Computed values

Crystal & Symmetry & Case & Functional & Remark & Result \\
\hline
a single W adatom on Ta(110) with Pt in a quarter of its top layer & - & - & transition-state theory on PBEsol with r2SCAN+rVV10's prefactor & not checked against measurements; the added element's arrangement is assumed; the prefactor is assumed, and may be tenfold off & site-exchange rate per path with a top-layer atom, 25 °C 1.4e-08 s⁻¹; site-exchange rate per path with a top-layer atom, 100 °C 0.00018 s⁻¹; site-exchange rate per path with a top-layer atom, 250 °C 8.9 s⁻¹; site-exchange rate per path with a top-layer atom, 400 °C 3600 s⁻¹ \\
In-Ga-O in the amorphous phase (In:Ga at. ratio 1:5) & - & Ga atom (bonded to 4 O; 3.61 Å from the defect) at an O vacancy holding one H (charge +1; as H on metal; the missing O was bonded to 1 In and 2 Ga; nearest metals Ga at 2.0 Å, In at 2.1 Å, Ga at 3.0 Å, Ga at 3.1 Å and Ga at 3.6 Å) & DFT-r2SCAN & not checked against measurements; a learned potential made the glass; without the cell's charged background, about 0.2 eV higher per unit of positive charge; with the core hole its sign may differ & Ga 1s XPS binding energy shift (initial-state approximation) referenced to the mean of all Ga sites in the defect-free film 0.12 eV; Ga 1s binding energy shift in the initial-state approximation, relative to the same atom without the defect -0.24 eV \\
interstitial H near the a-La$_2$O$_3$/a-HfO$_2$ interface & - & 2.6 Å into the amorphous HfO2 from interface 1, bonded to 1 O at charge +1, bonded to 1 Hf + 2 La at charge -1 & DFT-HSE06 & one site in one model; the H stays a proton, with its electrons on the stack's own atoms; not converged with the cell's size; a charge may be bound only by the small cell; its depth differs with its charge; this method missed its lab check & effective correlation energy U (negative for negative-U behavior), charge state 0 -2.67 eV \\
clean wurtzite ZnO(10-10) & - & C atom (in C4H12NSi; bonded to 3 H and C; one of 2 alike) of the adsorbed product of the step SiH2(NEt2)2 → SiH2(NEt2)* + NEt2*, coverage 0.75 per nm² & r2SCAN on r2SCAN+rVV10 geometries & the product may have lower forms & net Bader charge of the carbon atom in the ground state 0.00 e; net Bader charge of the core-ionized carbon atom, core-hole charge included -1.13 e; adsorbate's uptake of Bader electrons in response to core ionisation (overstates the charge transfer) 0.12; CLS_max − CLS_min for C 1s over like atoms (initial state) 0.31 eV \\
corundum (Al$_2$O$_3$) & - & interstitial aluminum, net spin 0 μB at charge +1 and 1 μB at charge 0, in a metastable form at charge +1 & HISS & - & configuration-coordinate difference ΔQ between the q = +1 and q = 0 equilibrium geometries 3.00 amu^½ Å; ΔR$_{max}$ between charge states +1 and 0 0.47 Å \\
a single Co adatom on Al(111) with Ga in a quarter of its top layer & - & - & r2SCAN+rVV10 & the adatom is metastable, as it's lower once it enters or rearranges the surface; functionals disagree on its spin; the added element's arrangement is assumed & shortest distance to an Ga atom at the most stable adsorption site 2.31 Å; adsorption height at the most stable site, measured from the clean surface's topmost atom 1.43 Å; magnitude of the adatom's Hirshfeld magnetic moment (spin only) at the lowest-energy site 1.84 Bohr magnetons \\
cubic N1 Zr1 & Fm-3m, No. 225 & Sc replacing Zr at the metal-centered coherent twin boundary (cations on the twin plane), (111), & DFT-r2SCAN & - & Q$_{Bader}$(Sc), site nearest the fault plane 1.67 e; distance between scandium and its closest atom, for Sc on the site nearest the fault plane 2.341 Å; Q$_{Bader}$(Sc), far from the fault 1.78 e; shortest bond length of Sc in the bulk-like region away from the fault 2.265 Å; defect relaxation volume away from the fault, in the bulk-like region -1.5 Å3 \\
α-cristobalite SiO$_2$(101) surface with 4.9 single silanol groups per nm² & - & band of the torsion of OH bonded to Si (one mode per cell) at the reacting site before the step O-HfCl3* + tBuOH → O-HfCl2(OtBu)* + HCl (earlier: HfCl4 binds at O-H and loses Cl as HCl), 1.6 nm² cell & DFT-PBEsol & not checked against measurements & absolute IR intensity A per cell (E-field perpendicular to the surface) 4.5 km/mol \\
gaseous HfCp & - & name: (cyclopentadienyl)hafnium & binary-encounter-Bethe (BEB) theory on Hartree-Fock orbitals with an ωB97M-V threshold & not checked against measurements; its ionization threshold is unsure & Maxwellian-averaged ionization rate coefficient at an electron temperature of 2 eV 3.8e-15 m³/s; Maxwellian-averaged ionization rate coefficient at an electron temperature of 3 eV 1.5e-14 m³/s \\
one He atom on free-standing graphene with a four-atom hole (one C and its three neighbours) & - & - & rev-vdW-DF2 on r2SCAN+rVV10 geometries & r2SCAN+rVV10 missed its lab check on the few such cases measured & physisorption energy (negative if bound) -0.020 eV \\
amorphous Al$_2$O$_3$ on an amorphous In$_3$GaZn$_2$O$_8$ substrate & - & O atom (bonded to 2 Al at 1.84 to 2.01 Å and 2 In at 2.06 to 2.29 Å; 4.4 Å from the defect's centre; 0.6 Å into the amorphous In3GaZn2O8 from the interface) at an O vacancy (charge +2; 1.2 Å into the amorphous Al2O3 from the interface) in a stack & PBEsol ΔSCF on HSE06 geometries & atoms' shifts narrowly missed their lab check; one small model of the interface; includes a wider rearrangement of the stack & O 1s core-level shift relative to the same atom in the defect-free structure 1.17 eV; initial-state contribution to the O 1s core-level shift relative to the same atom without the defect 0.98 eV; core-hole screening contribution to the O 1s shift with respect to the same atom in the absence of the defect 0.19 eV \\
layer of atomic F on the N-terminated ε-TaN(10-11) surface & - & 4.8 F atoms/nm² & BEEF-vdW on rescaled rev-vdW-DF2 geometries & the same calculation in rev-vdW-DF2 missed its lab check on pure metals & mean E$_{ads}$ per F from HF(g) with release of ½ H$_2$(g), negative for exothermic adsorption -2.25 eV \\
(Zr, Li)-codoped rock-salt MgO (2 Zr and 4 Li replacing Mg, 16 formula units) & - & lowest arrangement found, stress-free, space group C2/m, pseudocubic axes a ≤ b ≤ c & DFT (LDA) & the same calculation in r2SCAN+rVV10 missed its lab check & soft phonon frequency for polarization along a 249 cm-1; soft TO mode frequency for E ∥ b 364 cm-1; soft TO mode frequency for E ∥ c 364 cm-1; Δε$_{soft}$/ε$_{ion}$ along a 0.17; soft-mode fraction of the ionic dielectric constant along b 0.13; relative weight of the soft mode in the phonon part of the permittivity (E ∥ c) 0.13 \\
dissociation of adsorbed Ir(CH$_2$CCH$_2$) into adsorbed Ir and adsorbed CH$_2$CCH$_2$ on Si-terminated IrSi(011) (axes b < a < c) precovered with 16.5 Si atoms/nm² & - & 1.57 nm² cell & rev-vdW-DF2 & this method puts whole depositions too far uphill; the surface itself rearranges & reaction energy with each species adsorbed separately -1.40 eV \\
H$_2$* → 2 H* on the Si-terminated (112) surface of tetragonal WSi$_2$ with 9.6 preadsorbed H atoms per nm² & - & 1.24 nm² cell & rev-vdW-DF2 & not checked against measurements; the layer rearranges into a higher form than its reference, and a lower one may exist & reaction energy with each species adsorbed separately 0.10 eV \\
wet-etch scission of the Si-N bond in the silicon oxynitride cluster Si(OSiH$_3$)(NH$_2$)$_2$-NHSiH$_3$ by HF plus HCl & - & 3 further explicit waters, etchant at 1 mol/L, its parts already together, associative path & ωB97M-V/SMD//B3LYP-D4 & this method missed its lab check & electronic energy of the reactant complex relative to the isolated reactants -98.5 kJ mol⁻¹; ΔE$_{el}$(separated reactants → TS1, Si–F formation + 4 H transfers) -94.0 kJ mol⁻¹; ΔE$_{elec}$ of the first intermediate (adduct) vs. separated reactants -185.6 kJ mol⁻¹; relative electronic energy of TS2 (Si–O bond forming, separated reactants = 0) -153.9 kJ mol⁻¹; relative electronic energy of the second intermediate (adduct, separated reactants set to zero) -193.3 kJ mol⁻¹; electronic energy of TS3 (3 H transfers) relative to the separated reactants -161.3 kJ mol⁻¹ \\